α-elemental tin
functional: PET-OMAD-S (machine-learned potential)
Vickers hardness HV from an empirical formula: 2.787 GPa
longitudinal acoustic velocity (polycrystalline average): 3.425 km/s
speed of sound (shear waves, polycrystal): 1.805 km/s
ΘD (elastic): 184.0 K
measured: Debye temperature = 210 K (gray); Sn (I41/amd): Knoop hardness = 0.0667 GPa (10 g load, mechanically polished), longitudinal speed of sound = 3.43 km/s, transverse speed of sound = 1670 m/s (298 K, rolled)

cubic indium mononitride
functional: DFT (LDA)
Vickers hardness HV from an empirical formula: 8.278 GPa
longitudinal acoustic velocity (polycrystalline average): 5.568 km/s
speed of sound (shear waves, polycrystal): 2.768 km/s
ΘD (elastic): 375.4 K
measured: InN (P63mc): Vickers hardness = 11.2 GPa, Debye temperature = 660 K (298 K)